Simulation summary

| Formula | Space group | Method | Formation enthalpy [eV per atom] |
|---|---|---|---|
| NiBi12O20 | I23, No. 197 | HSE06 | -1.05 |
| TiFeAsSe2 | P21/m, No. 11 | r2SCAN+rVV10 | -0.67 |
| V8MgCs2Si16O46 | P1, No. 1 | r2SCAN+U+rVV10 | -2.86 |
| RuNbO5 | P21/c | r2SCAN+rVV10 | -1.95 |
| Nb5N4 | Pm, No. 6 | r2SCAN | -1.20 |
| CuCoInO4 | P-1 | r2SCAN+U | -1.32 |
| SnNi3TeO8 | R-3m, No. 166 | r2SCAN+U | -1.01 |
| Zr3O5Se | Pmmn | r2SCAN+rVV10 | -3.40 |
| Fe8Ge2Si9 | Cmmm, No. 65 | r2SCAN | -0.14 |
| MnSrF6 | R-3, No. 148 | r2SCAN | -3.34 |
| OsTi2Sr2KO9 | P4mm, No. 99 | r2SCAN+U | -2.81 |
| Zn4PtCo4 | I4/mmm, No. 139 | r2SCAN | -0.10 |
| GaAg3SrSe4 | Pnma, No. 62 | r2SCAN | -0.76 |
| ZnMnThSi | Cmcm, No. 63 | r2SCAN | -0.53 |
| PaMn2Ge2 | I4/mmm | r2SCAN | -0.43 |
| CuZr2S4 | Fd-3m | r2SCAN | -1.55 |